First-principles data

compound, case, theory, remark, result
tetragonal BaTiO₃(001) film (space group P4mm) between two short-circuited RuO₂-terminated SrRuO₃(001) electrodes, "17 cation planes thick, ending in BaO, cubic perovskite SrRuO3 strained to fit the film, abrupt single-domain model, with Pb in place of all the outermost cations at its top interface, polarized away from the top interface, at the interface that the polarization points away from", r²SCAN+rVV10, not checked against measurements, number of contacts per unit area between film O and electrode Ru atoms 6.4 per nm²; shortest O(film)–Ru(electrode) distance 1.95 Å; mean contact distance between the film's oxygen and the electrode's ruthenium atoms 1.95 Å; number of contacts per unit area between film Pb and electrode Ru atoms 25.4 per nm²; shortest Pb(film)–Ru(electrode) distance 3.48 Å; mean contact distance between the film's lead and the electrode's ruthenium atoms 3.48 Å
shorted metal-ferroelectric-metal structure of Pca2_1 Hf₀.₅Zr₀.₅O₂(111) with Ru(0001) as top and bottom electrodes, "6 cation planes thick, ordered alloy, hcp Ru strained to fit the film, abrupt single-domain model, polarization counted from cubic fluorite, with Y in place of all the outermost cations and 1/2 O removed for each outermost cation at its top interface, polarized toward the top interface, at the interface that the polarization points away from", r²SCAN+rVV10, not checked against measurements, number of contacts per unit area between film O and electrode Ru atoms 11.0 per nm²; shortest O(film)–Ru(electrode) distance 1.98 Å; mean contact distance between the film's oxygen and the electrode's ruthenium atoms 2.18 Å; number of contacts per unit area between film Zr and electrode Ru atoms 17.7 per nm²; shortest Zr(film)–Ru(electrode) distance 2.96 Å; mean contact distance between the film's zirconium and the electrode's ruthenium atoms 3.44 Å